Simulation summary

According to optB88-vdW on rev-vdW-DF2 geometries, an ordered monolayer of the phosphonic acid C6H7O3P (R-PO(OH)2 → RPO3H* + ½ H2, R = phenyl) on pristine Ta(110) (remark: not checked against measurements; a small difference, which magnifies errors; at one density or more, a proton has passed between the heads, so the equation gives their average form; at one density or more, a ring has leant over, and binds through its carbons) has an incremental reaction energy per added molecule (4.35 → 5.21 nm⁻², negative if exothermic) of -1.3 eV.

According to rev-vdW-DF2, an ordered monolayer of the sulfonic acid C4H10O3S (R-SO3H → RSO3* + ½ H2, R = butyl) on bare Rh(111) (remark: not checked against measurements; a small difference, which magnifies errors) has an incremental reaction energy per added molecule (3.22 → 4.02 nm⁻², negative if exothermic) of -1.3 eV and an incremental reaction energy per added molecule (4.02 → 4.60 nm⁻², negative if exothermic) of -1.5 eV.